compound, symmetry, theory, result
CuHgSeBr, No. 51, HSE06, calculated Eg (direct) 1.81 eV
CrUO6, No. 15, r2SCAN+U, theoretical density 4.55 g cm⁻³; energy relative to competing phases -12 meV atom⁻¹